Computed values

crystal  symmetry  system  theory  remark  result
gas-phase reaction Si(vinyl)4 → SiH(vinyl)3 + C2H2  -  -  r2SCAN-D4//PBE0-D3(BJ)  not checked against measurements  reaction enthalpy at 298 K 192.2 kJ mol⁻¹
pair of neutral C and Sb atoms in vacuum  -  lowest electronic state found, relative to the separate atoms  scalar-relativistic r2SCAN  not checked against measurements  energy relative to the separated atoms at R = 0.5 Å 662.2 eV; energy relative to the separated atoms at R = 0.6 Å 375.8 eV; energy relative to the separated atoms at R = 0.7 Å 221.8 eV; energy relative to the separated atoms at R = 0.8 Å 136.2 eV; energy relative to the separated atoms at R = 0.9 Å 86.47 eV; energy relative to the separated atoms at R = 1 Å 55.17 eV
amorphous oxide with a metal composition of In:Ga:Zn = 3:2:1  -  O atom (bonded to 2 In and 1 Ga; 3.96 Å from the defect) at interstitial H (charge -1; as H on metal; nearest metals In at 1.7 Å, Zn at 2.8 Å, In at 3.1 Å, Ga at 3.2 Å and Ga at 3.2 Å)  HSE06 on r2SCAN geometries  such values missed their lab check; a learned potential made the glass; usually not the lowest form at this charge  ¹⁷O quadrupolar coupling constant C_Q 4.32 MHz
CH3CH(CH3)O adlayer on the Si/Ti-terminated Ti5Si3(0001) surface  -  1.44 nm² cell  optB88-vdW//rev-vdW-DF2  not checked against measurements; the surface itself rearranges; a forced packing, past saturation; its magnetic state may differ from rev-vdW-DF2's; the program warned about an electronic state  average formation energy ΔE_form per adsorbed species at 6.3 adsorbates/nm², with gaseous CH4, H2O and H2 as references 0.66 eV
perovskite SrTiO3 with 1 Ti replaced by Hf in a supercell of 4 formula units  -  (111) film at +2% biaxial strain, space group P1, pseudocubic axes a ≤ b ≤ c  LDA  not checked against measurements; for one orientation of the dopants; the cell is polar, so this may be a frozen ferroelectric's response; omits the quantum motion that keeps real SrTiO3 non-polar; includes local shifts around the defects  ionic polarisation (point-charge model, formal valences) 13.3 μC cm⁻²
a-HfO2 with a surface OH coverage of 6.7 per nm²  -  reaction O-H* + Ru(C6H6)(chd) → O-Ru(C6H6)(chd·H)* (Ru(C6H6)(chd) = (benzene)(1,3-cyclohexadiene)ruthenium), 1.19 nm² cell  ωB97M-V//r2SCAN+rVV10  r2SCAN+rVV10 missed its lab check on barriers; a lower path may exist; one patch of a glass that a learned potential made  activation barrier from the adsorbed state 1.22 eV; ΔE_TS (vs. separated reactants) -0.18 eV
P-segregated Ru(0001)/TaN(0001) coincidence interface, with TaN in the WC prototype and Ta-terminated  -  substituting for Ru 3.3 Å from the interface plane, one solute atom per 1.01 nm², matched at 16:13 surface cells, rotated by 13.9°, TaN strained by 2.2% and 2.2%  r²SCAN  not checked against measurements; an idealized interface, with no sites tried inside the TaN  segregation energy ΔE_seg from a bulk Ru substitutional site (negative if bound) -0.50 eV
3C-silicon carbide  F-43m, cubic  H interstitial, 3C polytype, charge 0, spin 1/2, about Cs symmetry, nucleus: C with 1 H at 1.08 Å and 3 Si at 1.87 Å, 2.74 Å from the atom with the most spin  DD-PBE0 on HSE06 geometries  this charge is never the stable one; the cell is far too small for this state  carbon-13 contact hyperfine coupling 39.7 MHz; b(¹³C) (where A∥ = a + 2b) 1.11 MHz; ∫(ρ↑ − ρ↓) dV over the atom's Voronoi cell 0.012 electrons
CrB-type scandium monosilicide  Cmcm, orthorhombic  axes c < a < b  PBEsol + Boltzmann transport with electron-phonon scattering  the same calculation in r2SCAN missed its lab check  electron-phonon resistivity at 295 K along [100] 44.0 μΩ-cm; electron-phonon resistivity at 295 K along [010] 28.1 μΩ-cm; electrical resistivity due to phonon scattering at 295 K, current along c 8.43 μΩ-cm; phonon-limited electrical resistivity at 295 K from the direction-averaged conductivity 17.0 μΩ-cm; electron mean free path λ at 295 K, from the ρλ product and the phonon-limited resistivity 9.03 nm
the first intermediate in the aqueous cleavage of the Si-N bond of Si(OH)3-NHSiF3 (a cluster model of silicon nitride) by HF2⁻  -  3 further explicit waters, etchant at 1 mol/L, associative path; at this point: adduct  B3LYP-D4/C-PCM  -  silicon–nitrogen separation along the bond to the leaving group 1.751 Å; Si-F bond length (entering group) 1.747 Å; angle between the newly bound group and the leaving group at the reaction center 88 °
hexagonal boron nitride  -  complex formed by a H interstitial and the B vacancy, at the measured lattice, charge -1, spin 1/2, about C2v symmetry, nucleus: B with 3 N at 1.39 to 1.47 Å, 1.39 Å from the atom with the most spin, mean of 2 alike  HSE06  -  boron-11 quadrupole coupling constant (QCC) 3.60 MHz; electric field gradient asymmetry parameter 0.33; ∫(ρ↑ − ρ↓) dV over the atom's Voronoi cell -0.005 electrons; integrated s spin density inside the atomic PAW sphere -0.002 electrons; integrated p spin density inside the atomic PAW sphere -0.008 electrons
a-InGaO (In:Ga = 1:2)  -  O atom (bonded to 1 In and 2 Ga; 2.72 Å from the defect) at an O vacancy holding one H (charge -1; as H on metal; the missing O was bonded to 4 In; nearest metals In at 2.0 Å, In at 2.1 Å, In at 2.2 Å, In at 2.8 Å and Ga at 3.3 Å)  r²SCAN  such values missed their lab check; a learned potential made the glass; metals trap two of the electrons, and in HSE06 such forms are almost never as stable as charge +1; the sign means little, as η is near 1  ¹⁷O quadrupolar coupling constant C_Q -4.42 MHz; quadrupolar asymmetry parameter η_Q 0.96
InGaZnO4  P2/m  S on O's site, Ga and Zn ordered in rows, charge +3, spin 1/2, on the O site with 3 In and 1 Zn at a mean 2.12 Å, about C1 symmetry, nucleus: O with 1 S at 1.63 Å, 1 Ga at 1.98 Å and 1 Zn at 2.19 Å, 1.63 Å from the atom with the most spin  r2SCAN on HSE06 geometries  this charge is never the stable one  ¹⁷O C_Q -9.96 MHz; ∫(ρ↑ − ρ↓) dV over the atom's Voronoi cell 0.074 electrons
gas-phase negative ion formation via e⁻ + SiClBr3 → SiBr3⁻ + Cl  -  -  ωB97M-V//ωB97X-D3(BJ)  not checked against measurements  thermodynamic energy threshold E_thr at 0 K 1.35 eV
reaction Cu(acac)2* → Cu(acac)* + acac* on Al-terminated θ-CuAl2(001) precovered with 3.8 CH3 per nm²  -  1.83 nm² cell, acac: acetylacetonate  optB88-vdW//rev-vdW-DF2  the same calculation in rev-vdW-DF2 missed its lab check on clean surfaces' barriers; the barrier may be far too high, as the path may not begin at the reactant's lowest pose; the surface itself rearranges; the layer rearranges into a higher form than its reference, and a lower one may exist; the search may have missed a lower arrangement of the layer; an earlier saddle may be higher; the clean surface's value is doubtful; it binds differently on the clean surface  change in apparent activation energy relative to the clean surface, both measured from the gas phase 0.13 eV
AlN  P63mc  wurtzite structure, in compression along [2-1-10], other stresses relaxed  r²SCAN  -  compressive true stress σ_true at 12% compressive strain 58.9 GPa; compressive true stress σ_true at 14% compressive strain 72.8 GPa
molybdenum disilicide  I4/mmm, tetragonal  self-supporting film (orientation (101), thickness 1.19 nm), 12 atomic layers, both faces Si-terminated and cut 0.99 Å above the next Mo layer  RPBE on rescaled r2SCAN geometries  -  N(E_F) 0.473 states/(eV atom)
gas-phase reaction Zn(nBu)Cl → ZnCl + nBu  -  -  ωB97M(2)//PBE0-D3(BJ)  the same calculation in ωB97M-V missed its lab check  BDE_298 300.9 kJ mol⁻¹
amorphous oxide with a metal composition of In:Ga:Zn = 5:1:3  -  In atom (neighbours O at 2.04, 2.06, 2.13, 2.15 and 2.27 Å; nearest metal In at 3.17 Å; 2.32 Å from the defect) at interstitial H (charge +1; as a hydroxyl; nearest metals In at 2.3 Å, In at 2.5 Å, In at 2.6 Å, Ga at 2.6 Å and In at 3.2 Å)  r²SCAN  such values missed their lab check, which had only other elements; a learned potential made the glass; the sign means little, as η is near 1  ¹¹⁵In quadrupolar coupling constant C_Q 244 MHz; quadrupolar asymmetry parameter η_Q 0.93
hafnium nitride  Fm-3m, cubic  diffusion of interstitial Ta  r²SCAN  -  Bader charge of Ta in the lowest-energy configuration 0.66 e; Ta magnetic moment in the lowest-energy configuration 0.0 μB; defect-induced volume change upon relaxation, lowest-energy state 29.2 Å3; shortest Ta-N distance in the lowest-energy state 2.04 Å; shortest Ta-Hf distance in the lowest-energy state 2.30 Å
Lu-doped layered hexagonal AlN (8.33% of cation sites, layers held flat)  -  stress-free, one quasi-random Al44Lu4N48 cell  r2SCAN+rVV10  not checked against measurements  energy difference from the wurtzite phase, E − E_wurtzite 201.5 meV per formula unit
the reaction W((CH3)3CN)* → W(CH3C(CH2)(CH3)N)* + H* on Si-terminated tetragonal WSi2(112)  -  -  harmonic transition-state theory on optB88-vdW//rev-vdW-DF2  the same calculation in rev-vdW-DF2 missed its lab check on barriers  decadic logarithm of the forward rate coefficient in s⁻¹ at 200 °C -7.0; decadic logarithm of the forward rate coefficient in s⁻¹ at 300 °C -3.6; decadic logarithm of the forward rate coefficient in s⁻¹ at 400 °C -1.3; lg(k_rev/s⁻¹) at 300 °C, site-normalised, unit coverages -4.8
gas-phase dissociation AlMe2(SiMe3)⁺ → AlMe2 + SiMe3⁺  -  -  ωB97M-V//ωB97X-D3(BJ)  not checked against measurements  energy of dissociation at 0 K 1.57 eV
gas-phase dissociative ionization e⁻ + SiCpCl → SiCl⁺ + Cp + 2 e⁻  -  -  PBE0-D3(BJ)//ωB97X-D3(BJ)  not checked against measurements  thermodynamic energy threshold E_thr at 0 K 10.64 eV
Ti2AlC  P63/mmc, hexagonal  Mo interstitial  RPBE on r2SCAN geometries  not checked against measurements  heat of solution of Mo from bulk molybdenum 2.20 eV
LuNi4B  P6/mmm  (10-11) top surface, current along [-12-10], single crystal with fully diffuse surfaces  r2SCAN + a Boltzmann size-effect model  not checked against measurements; its bulk resistivity comes from a calculation that missed its lab check  thin-film resistivity at 295 K and 5 nm thickness 45.5 μΩ-cm; thin-film resistivity at 295 K and 10 nm thickness 36.4 μΩ-cm; thin-film resistivity at 295 K and 20 nm thickness 31.3 μΩ-cm
Li-Sc co-doped h-BN-like ZnO (25% Li, 25% Sc of cation sites), constrained to be planar  -  stress-free, one quasi-random Zn24Li12Sc12O48 cell  r2SCAN+rVV10  -  ECN of O 4.4; mean bond distance of O to its bonded neighbours 2.036 Å
isobutene adsorbed on α-cristobalite SiO2(101) with 4.9 single silanols per nm²  -  coverage 0.61 per nm², intact  r2SCAN+rVV10  -  net QTAIM charge of the adsorbate 0.05 e; VL shift upon adsorption -0.17 eV
Si at the Σ11 (113)[1-10] symmetric tilt grain boundary in fcc Ir  -  one solute atom per 0.86 nm²  r²SCAN  this method missed its lab check  solute segregation energy to the lowest-energy site from a substitutional site in bulk Ir (negative if bound) -0.54 eV
monoclinic gallium oxide  -  Li interstitial, charge +1, no free-carrier scattering, 1e20 defects/cm³, axes b < c < a  r2SCAN + T-matrix and Boltzmann transport  this method missed its lab check on dopants that give free carriers; the defect's scattering is probably a little low  κ_L along a at 300 K 12.6 W/m-K; phonon thermal conductivity in the b direction at 300 K 19.9 W/m-K; lattice contribution to the thermal conductivity normal to both the a and b axes at 300 K 16.3 W/m-K
amorphous In-Ga-Zn oxide (In:Ga:Zn = 1:3:6)  -  13 O atoms (those within 4 Å of the defect) at an O vacancy (charge +2; the missing O was bonded to 1 In and 3 Zn; nearest metals Zn at 2.2 Å, In at 2.4 Å, Zn at 2.8 Å, Ga at 3.0 Å and Zn at 3.0 Å)  r²SCAN  not checked against measurements; a learned potential made the glass; without the cell's charged background, about 0.2 eV higher per unit of positive charge  average initial-state O 1s core-level binding energy shift relative to the same atoms in the defect-free structure 0.14 eV
NiSi  Pnma  F trapped at a vacancy of Si, F next to 3 Ni  PBEsol on rescaled r2SCAN geometries  not checked against measurements  interstitial F–vacancy binding energy without zero-point correction (positive = attractive) 2.44 eV; energy released when the vacancy captures an interstitial F atom (positive if exothermic, with r²SCAN zero-point correction) 2.47 eV